{"compound": "Ta2V3Si", "space_group": "#194", "method": "DFT (r2SCAN)", "spin polarisation of the current, negative for the minority spin [%]": 0.00, "lowest plasma frequency of any direction [eV]": 3.12, "highest plasma frequency of any direction [eV]": 4.02, "resistivity times mean free path [10⁻¹⁶ Ω m²]": 12.3, "resistivity times mean free path, along the best axis [10⁻¹⁶ Ω m²]": 9.3, "resistivity times mean free path, along the worst axis [10⁻¹⁶ Ω m²]": 14.8}
{"compound": "IrB", "space_group": "F-43m", "method": "HSE06+D3", "electronic permittivity": 41.35, "lowest optical vibration at Γ [cm⁻¹]": 651, "highest vibration at Γ, with the longitudinal shift [cm⁻¹]": 691}